Computed values

| compound | symmetry | case | functional | result |
|---|---|---|---|---|
| Pt₂Cu | - | (0001) thin film, t ≈ 13 Å, outermost Pt atoms replaced with Ni | PBEsol+SOC | total magnetic moment per atom 0.2 Bohr magnetons per atom |
| YScO₂(101̄0) slab | R3̄m | film 10.2 angstroms in thickness | MACE-MPA-0 (machine-learned potential) | surface energy per unit area 0.6 J m-2 |